First-principles data

r²SCAN gives cubic ZrCu2Ga in Fm-3m an a of 6.180 Å, a mass per unit volume of 8.105 g/cm3, an average nearest-neighbor distance ⟨dNN⟩ of 2.676 Å and a minimum nearest-neighbour distance of 2.676 Å.

r²SCAN predicts that triclinic KSnH in P-1 has an a of 4.609 Å, a lattice constant b of 5.448 Å and a lattice constant c of 7.148 Å.